Relaxed structures from a DFT study of atomic H adsorbed on Ir(211) precovered with 7.3 CO per nm²

They can include metastable forms and reference structures, such as a clean host or a free molecule. Learned potentials proposed many of the starting structures, and made any amorphous part.

A slab (C8HIr72O8), relaxed in rev-vdW-DF2 with the first 36 atoms held:
89
Lattice="10.5678 0 0 -2.1136 10.3543 0 0 0 25" pbc="T T F"
Ir 9.511 0.863 6
Ir 7.397 2.589 6
Ir 5.284 4.314 6
Ir 3.17 6.04 6
Ir 1.057 7.766 6
Ir -1.057 9.492 6
Ir 3.523 0 6.788
Ir 1.409 1.726 6.788
Ir -0.705 3.451 6.788
Ir 7.75 5.177 6.788
Ir 5.636 6.903 6.788
Ir 3.523 8.629 6.788
Ir 5.988 0.863 7.575
Ir 3.875 2.589 7.575
Ir 1.761 4.314 7.575
Ir -0.352 6.04 7.575
Ir 8.102 7.766 7.575
Ir 5.988 9.492 7.575
Ir 0 0 8.363
Ir 8.454 1.726 8.363
Ir 6.341 3.451 8.363
Ir 4.227 5.177 8.363
Ir 2.114 6.903 8.363
Ir 0 8.629 8.363
Ir 2.466 0.863 9.151
Ir 0.352 2.589 9.151
Ir 8.806 4.314 9.151
Ir 6.693 6.04 9.151
Ir 4.579 7.766 9.151
Ir 2.466 9.492 9.151
Ir 7.045 0 9.938
Ir 4.932 1.726 9.938
Ir 2.818 3.451 9.938
Ir 0.705 5.177 9.938
Ir -1.409 6.903 9.938
Ir 7.045 8.629 9.938
Ir 9.496 0.842 10.712
Ir 7.38 2.57 10.712
Ir 5.277 4.304 10.71
Ir 3.159 6.02 10.71
Ir 1.039 7.75 10.71
Ir -1.066 9.482 10.71
Ir 1.408 1.708 11.485
Ir 9.859 3.446 11.462
Ir 7.732 5.173 11.485
Ir 5.635 6.881 11.484
Ir 3.51 8.613 11.476
Ir 1.388 10.349 11.484
Ir 5.989 0.876 12.296
Ir 3.869 2.581 12.294
Ir 1.775 4.32 12.293
Ir -0.35 6.055 12.293
Ir 8.096 7.759 12.294
Ir 6.001 9.495 12.296
Ir 10.555 0.014 13.078
Ir 8.464 1.738 13.113
Ir 6.357 3.441 13.078
Ir 4.22 5.19 13.076
Ir 2.128 6.921 13.147
Ir 0.013 8.624 13.076
Ir 0.322 2.568 13.763
Ir 8.792 4.28 13.762
Ir 4.573 7.753 13.77
Ir 2.454 9.483 13.77
Ir 2.416 0.806 13.981
Ir 6.647 5.98 13.981
Ir 4.949 1.743 14.586
Ir 2.841 3.478 14.584
Ir -1.388 6.931 14.584
Ir 7.059 8.649 14.586
Ir 4.863 10.271 14.614
Ir 0.614 5.066 14.653
H 1.788 6.503 14.801
C 2.093 0.452 15.768
C 6.364 5.593 15.768
C 5.267 2.062 16.395
C 3.068 3.983 16.363
C 0.237 4.605 16.419
C -0.939 7.254 16.363
C 7.308 9.025 16.395
C 4.586 9.931 16.425
O 1.907 0.254 16.89
O 6.208 5.372 16.89
O 3.236 4.358 17.444
O -0.605 7.493 17.444
O 5.505 2.292 17.503
O -0.028 4.28 17.494
O 7.485 9.304 17.503
O 4.374 9.671 17.53

A slab (C8HIr72O8), relaxed in rev-vdW-DF2 with the first 36 atoms held:
89
Lattice="10.5678 0 0 -2.1136 10.3543 0 0 0 25" pbc="T T F"
Ir 9.511 0.863 6
Ir 7.397 2.589 6
Ir 5.284 4.314 6
Ir 3.17 6.04 6
Ir 1.057 7.766 6
Ir -1.057 9.492 6
Ir 3.523 0 6.788
Ir 1.409 1.726 6.788
Ir -0.705 3.451 6.788
Ir 7.75 5.177 6.788
Ir 5.636 6.903 6.788
Ir 3.523 8.629 6.788
Ir 5.988 0.863 7.575
Ir 3.875 2.589 7.575
Ir 1.761 4.314 7.575
Ir -0.352 6.04 7.575
Ir 8.102 7.766 7.575
Ir 5.988 9.492 7.575
Ir 0 0 8.363
Ir 8.454 1.726 8.363
Ir 6.341 3.451 8.363
Ir 4.227 5.177 8.363
Ir 2.114 6.903 8.363
Ir 0 8.629 8.363
Ir 2.466 0.863 9.151
Ir 0.352 2.589 9.151
Ir 8.806 4.314 9.151
Ir 6.693 6.04 9.151
Ir 4.579 7.766 9.151
Ir 2.466 9.492 9.151
Ir 7.045 0 9.938
Ir 4.932 1.726 9.938
Ir 2.818 3.451 9.938
Ir 0.705 5.177 9.938
Ir -1.409 6.903 9.938
Ir 7.045 8.629 9.938
Ir 9.505 0.861 10.701
Ir 7.382 2.576 10.711
Ir 5.274 4.302 10.713
Ir 3.154 6.021 10.714
Ir 1.049 7.756 10.708
Ir -1.065 9.478 10.708
Ir 1.401 1.705 11.499
Ir 9.852 3.446 11.486
Ir 7.75 5.157 11.488
Ir 5.615 6.892 11.481
Ir 3.522 8.61 11.492
Ir 1.396 10.35 11.487
Ir 5.989 0.852 12.296
Ir 3.877 2.588 12.307
Ir 1.754 4.313 12.3
Ir -0.363 6.041 12.306
Ir 8.105 7.766 12.258
Ir 5.991 9.496 12.257
Ir 0.004 0.019 13.106
Ir 8.458 1.724 13.075
Ir 6.331 3.453 13.077
Ir 4.239 5.172 13.076
Ir 2.099 6.906 13.073
Ir 0.015 8.617 13.08
Ir 0.337 2.587 13.783
Ir 6.674 6.031 13.77
Ir 2.454 9.465 13.778
Ir 2.443 0.818 13.994
Ir 8.76 4.259 13.993
Ir 4.526 7.705 14.007
Ir 7 8.57 14.496
Ir 4.955 1.709 14.593
Ir 2.812 3.469 14.596
Ir 0.712 5.184 14.594
Ir 9.118 6.915 14.592
Ir 4.95 10.352 14.588
H 8.095 9.928 14.808
C 8.389 3.798 15.745
C 2.124 0.369 15.759
C 4.161 7.253 15.76
C 7.693 0.008 16.345
C 5.226 1.747 16.439
C 2.957 3.643 16.448
C 0.745 5.617 16.409
C 8.857 7.365 16.384
O 8.169 3.528 16.846
O 1.936 0.106 16.868
O 3.933 6.973 16.856
O 8.088 0.067 17.432
O 0.813 5.893 17.529
O 8.725 7.636 17.502
O 5.394 1.786 17.581
O 3.055 3.771 17.592

A slab (C8HIr72O8), relaxed in rev-vdW-DF2 with the first 36 atoms held:
89
Lattice="10.5678 0 0 -2.1136 10.3543 0 0 0 25" pbc="T T F"
Ir 9.511 0.863 6
Ir 7.397 2.589 6
Ir 5.284 4.314 6
Ir 3.17 6.04 6
Ir 1.057 7.766 6
Ir -1.057 9.492 6
Ir 3.523 0 6.788
Ir 1.409 1.726 6.788
Ir -0.705 3.451 6.788
Ir 7.75 5.177 6.788
Ir 5.636 6.903 6.788
Ir 3.523 8.629 6.788
Ir 5.988 0.863 7.575
Ir 3.875 2.589 7.575
Ir 1.761 4.314 7.575
Ir -0.352 6.04 7.575
Ir 8.102 7.766 7.575
Ir 5.988 9.492 7.575
Ir 0 0 8.363
Ir 8.454 1.726 8.363
Ir 6.341 3.451 8.363
Ir 4.227 5.177 8.363
Ir 2.114 6.903 8.363
Ir 0 8.629 8.363
Ir 2.466 0.863 9.151
Ir 0.352 2.589 9.151
Ir 8.806 4.314 9.151
Ir 6.693 6.04 9.151
Ir 4.579 7.766 9.151
Ir 2.466 9.492 9.151
Ir 7.045 0 9.938
Ir 4.932 1.726 9.938
Ir 2.818 3.451 9.938
Ir 0.705 5.177 9.938
Ir -1.409 6.903 9.938
Ir 7.045 8.629 9.938
Ir 9.502 0.857 10.711
Ir 7.385 2.57 10.712
Ir 5.269 4.298 10.712
Ir 3.166 6.03 10.711
Ir 1.044 7.745 10.707
Ir -1.074 9.475 10.707
Ir 1.39 1.72 11.479
Ir 9.865 3.436 11.496
Ir 7.742 5.167 11.477
Ir 5.62 6.901 11.496
Ir 3.521 8.609 11.479
Ir 1.405 10.349 11.462
Ir 6.001 0.866 12.295
Ir 3.876 2.601 12.295
Ir 1.762 4.307 12.299
Ir -0.34 6.04 12.296
Ir 8.099 7.778 12.296
Ir 5.981 9.491 12.299
Ir 8.442 1.738 13.072
Ir 6.344 3.455 13.113
Ir 4.241 5.168 13.072
Ir 2.102 6.91 13.081
Ir 0.015 8.647 13.09
Ir -2.104 10.345 13.081
Ir 2.455 0.825 13.759
Ir 8.779 4.285 13.796
Ir 6.669 6.007 13.796
Ir 2.431 9.474 13.759
Ir 0.309 2.524 13.982
Ir 4.525 7.711 13.982
Ir 7.061 0.036 14.589
Ir 4.853 1.629 14.617
Ir 2.85 3.474 14.589
Ir 0.689 5.157 14.597
Ir -1.347 6.979 14.611
Ir 7.029 8.61 14.597
H 7.987 5.468 15.028
C 0.066 2.006 15.743
C 4.066 7.369 15.743
C -0.696 7.774 16.162
C 7.362 0.535 16.359
C 4.573 1.287 16.429
C 3.279 3.869 16.359
C 0.644 5.175 16.461
C 7.057 8.57 16.461
O -0.062 1.694 16.847
O 3.785 7.181 16.847
O -0.244 8.326 17.071
O 7.579 0.899 17.434
O 3.593 4.156 17.434
O 4.365 1.032 17.535
O 0.603 5.183 17.616
O 7.074 8.531 17.616

A slab (C8HIr72O8), relaxed in rev-vdW-DF2 with the first 36 atoms held:
89
Lattice="10.5678 0 0 -2.1136 10.3543 0 0 0 25" pbc="T T F"
Ir 9.511 0.863 6
Ir 7.397 2.589 6
Ir 5.284 4.314 6
Ir 3.17 6.04 6
Ir 1.057 7.766 6
Ir -1.057 9.492 6
Ir 3.523 0 6.788
Ir 1.409 1.726 6.788
Ir -0.705 3.451 6.788
Ir 7.75 5.177 6.788
Ir 5.636 6.903 6.788
Ir 3.523 8.629 6.788
Ir 5.988 0.863 7.575
Ir 3.875 2.589 7.575
Ir 1.761 4.314 7.575
Ir -0.352 6.04 7.575
Ir 8.102 7.766 7.575
Ir 5.988 9.492 7.575
Ir 0 0 8.363
Ir 8.454 1.726 8.363
Ir 6.341 3.451 8.363
Ir 4.227 5.177 8.363
Ir 2.114 6.903 8.363
Ir 0 8.629 8.363
Ir 2.466 0.863 9.151
Ir 0.352 2.589 9.151
Ir 8.806 4.314 9.151
Ir 6.693 6.04 9.151
Ir 4.579 7.766 9.151
Ir 2.466 9.492 9.151
Ir 7.045 0 9.938
Ir 4.932 1.726 9.938
Ir 2.818 3.451 9.938
Ir 0.705 5.177 9.938
Ir -1.409 6.903 9.938
Ir 7.045 8.629 9.938
Ir 9.494 0.845 10.715
Ir 7.384 2.569 10.713
Ir 5.277 4.301 10.702
Ir 3.155 6.02 10.704
Ir 1.041 7.757 10.708
Ir -1.069 9.475 10.711
Ir 3.497 0.001 11.491
Ir 1.402 1.716 11.483
Ir 9.85 3.45 11.489
Ir 7.75 5.156 11.481
Ir 5.631 6.892 11.459
Ir 3.501 8.613 11.477
Ir 5.989 0.863 12.297
Ir 3.877 2.583 12.293
Ir 1.767 4.316 12.292
Ir -0.349 6.037 12.303
Ir 8.115 7.759 12.293
Ir 6.005 9.498 12.298
Ir 10.561 0.004 13.082
Ir 8.469 1.722 13.073
Ir 6.325 3.459 13.078
Ir 4.239 5.197 13.085
Ir 2.136 6.926 13.131
Ir 0.012 8.624 13.074
Ir 0.337 2.569 13.772
Ir 6.652 6.022 13.763
Ir 4.577 7.748 13.77
Ir 2.467 9.481 13.783
Ir 2.413 0.809 13.983
Ir 8.747 4.254 13.986
Ir 4.921 1.686 14.597
Ir 2.875 3.503 14.586
Ir 0.667 5.101 14.648
Ir -1.399 6.935 14.588
Ir 6.988 8.538 14.614
Ir 4.934 10.345 14.582
H 1.8 6.522 14.803
C 1.939 0.467 15.74
C 8.206 3.863 15.713
C 3.439 4.184 16.222
C 7.465 0.306 16.372
C -0.93 7.301 16.353
C 6.863 8.209 16.444
C 4.897 1.676 16.462
C 0.558 4.755 16.478
O 1.65 0.273 16.841
O 7.868 3.642 16.794
O 3.828 4.693 17.185
O -0.602 7.58 17.427
O 7.756 0.554 17.463
O 4.862 1.659 17.617
O 0.476 4.522 17.605
O 6.752 7.969 17.568

A slab (C8HIr72O8), relaxed in rev-vdW-DF2 with the first 36 atoms held:
89
Lattice="10.5678 0 0 -2.1136 10.3543 0 0 0 25" pbc="T T F"
Ir 9.511 0.863 6
Ir 7.397 2.589 6
Ir 5.284 4.314 6
Ir 3.17 6.04 6
Ir 1.057 7.766 6
Ir -1.057 9.492 6
Ir 3.523 0 6.788
Ir 1.409 1.726 6.788
Ir -0.705 3.451 6.788
Ir 7.75 5.177 6.788
Ir 5.636 6.903 6.788
Ir 3.523 8.629 6.788
Ir 5.988 0.863 7.575
Ir 3.875 2.589 7.575
Ir 1.761 4.314 7.575
Ir -0.352 6.04 7.575
Ir 8.102 7.766 7.575
Ir 5.988 9.492 7.575
Ir 0 0 8.363
Ir 8.454 1.726 8.363
Ir 6.341 3.451 8.363
Ir 4.227 5.177 8.363
Ir 2.114 6.903 8.363
Ir 0 8.629 8.363
Ir 2.466 0.863 9.151
Ir 0.352 2.589 9.151
Ir 8.806 4.314 9.151
Ir 6.693 6.04 9.151
Ir 4.579 7.766 9.151
Ir 2.466 9.492 9.151
Ir 7.045 0 9.938
Ir 4.932 1.726 9.938
Ir 2.818 3.451 9.938
Ir 0.705 5.177 9.938
Ir -1.409 6.903 9.938
Ir 7.045 8.629 9.938
Ir 9.505 0.86 10.701
Ir 7.382 2.576 10.711
Ir 5.274 4.302 10.712
Ir 3.154 6.021 10.714
Ir 1.049 7.756 10.708
Ir -1.065 9.478 10.708
Ir 1.401 1.704 11.499
Ir 9.852 3.446 11.486
Ir 7.75 5.157 11.487
Ir 5.615 6.892 11.481
Ir 3.522 8.61 11.491
Ir 1.396 10.35 11.488
Ir 5.99 0.852 12.296
Ir 3.877 2.587 12.307
Ir 1.755 4.312 12.3
Ir -0.362 6.04 12.306
Ir 8.105 7.765 12.259
Ir 5.992 9.496 12.257
Ir 0.004 0.018 13.106
Ir 8.459 1.724 13.074
Ir 6.331 3.453 13.077
Ir 4.239 5.172 13.075
Ir 2.099 6.906 13.074
Ir 0.015 8.616 13.08
Ir 0.338 2.587 13.783
Ir 6.674 6.031 13.77
Ir 2.454 9.465 13.778
Ir 2.443 0.818 13.994
Ir 8.76 4.258 13.994
Ir 4.527 7.705 14.007
Ir 7 8.568 14.496
Ir 4.954 1.706 14.593
Ir 2.816 3.471 14.595
Ir 0.71 5.179 14.594
Ir 9.119 6.915 14.592
Ir 4.951 10.351 14.588
H 8.098 9.924 14.808
C 8.382 3.793 15.743
C 2.119 0.375 15.76
C 4.154 7.259 15.76
C 7.707 0.005 16.34
C 5.224 1.717 16.439
C 3.006 3.667 16.441
C 0.731 5.566 16.42
C 8.875 7.359 16.388
O 8.158 3.521 16.843
O 1.926 0.116 16.869
O 3.92 6.986 16.857
O 8.108 0.065 17.425
O 0.784 5.81 17.549
O 8.751 7.629 17.507
O 5.387 1.738 17.583
O 3.136 3.817 17.579

A slab (C8Ir72O8), relaxed in rev-vdW-DF2 with the first 36 atoms held:
88
Lattice="10.5678 0 0 -2.1136 10.3543 0 0 0 25" pbc="T T F"
Ir 9.511 0.863 6
Ir 7.397 2.589 6
Ir 5.284 4.314 6
Ir 3.17 6.04 6
Ir 1.057 7.766 6
Ir -1.057 9.492 6
Ir 3.523 0 6.788
Ir 1.409 1.726 6.788
Ir -0.705 3.451 6.788
Ir 7.75 5.177 6.788
Ir 5.636 6.903 6.788
Ir 3.523 8.629 6.788
Ir 5.988 0.863 7.575
Ir 3.875 2.589 7.575
Ir 1.761 4.314 7.575
Ir -0.352 6.04 7.575
Ir 8.102 7.766 7.575
Ir 5.988 9.492 7.575
Ir 0 0 8.363
Ir 8.454 1.726 8.363
Ir 6.341 3.451 8.363
Ir 4.227 5.177 8.363
Ir 2.114 6.903 8.363
Ir 0 8.629 8.363
Ir 2.466 0.863 9.151
Ir 0.352 2.589 9.151
Ir 8.806 4.314 9.151
Ir 6.693 6.04 9.151
Ir 4.579 7.766 9.151
Ir 2.466 9.492 9.151
Ir 7.045 0 9.938
Ir 4.932 1.726 9.938
Ir 2.818 3.451 9.938
Ir 0.705 5.177 9.938
Ir -1.409 6.903 9.938
Ir 7.045 8.629 9.938
Ir 9.508 0.86 10.7
Ir 7.383 2.575 10.715
Ir 5.274 4.301 10.712
Ir 3.154 6.022 10.715
Ir 1.049 7.756 10.713
Ir -1.064 9.479 10.705
Ir 1.405 1.71 11.489
Ir 9.852 3.446 11.487
Ir 7.751 5.156 11.483
Ir 5.614 6.892 11.48
Ir 3.519 8.611 11.489
Ir 1.396 10.352 11.489
Ir 5.994 0.851 12.298
Ir 3.879 2.584 12.31
Ir 1.757 4.311 12.303
Ir -0.361 6.04 12.311
Ir 8.107 7.767 12.257
Ir 5.994 9.491 12.259
Ir 10.555 0.004 13.086
Ir 8.463 1.717 13.072
Ir 6.33 3.461 13.087
Ir 4.237 5.17 13.076
Ir 2.102 6.909 13.083
Ir 0.007 8.62 13.078
Ir 0.334 2.568 13.778
Ir 6.674 6.038 13.766
Ir 2.453 9.469 13.776
Ir 2.423 0.811 13.989
Ir 8.764 4.26 13.988
Ir 4.535 7.712 13.997
Ir 7.025 8.575 14.496
Ir 4.945 1.694 14.596
Ir 2.816 3.467 14.595
Ir 0.71 5.17 14.597
Ir 9.119 6.925 14.595
Ir 4.968 10.353 14.586
C 2.033 0.379 15.746
C 8.371 3.8 15.737
C 4.149 7.274 15.751
C 7.851 0.021 16.289
C 5.224 1.621 16.441
C 3.071 3.679 16.431
C 0.712 5.511 16.432
C 8.885 7.396 16.386
O 1.805 0.132 16.85
O 8.135 3.53 16.834
O 3.906 7.007 16.848
O 8.311 0.116 17.348
O 8.776 7.673 17.505
O 5.381 1.59 17.585
O 3.244 3.848 17.561
O 0.749 5.721 17.568
